First-principles data

InP | HSE06@PBE | calculated bandgap 1.33 eV; vs experiment: band gap 1.35 eV (sphalerite, at Γ)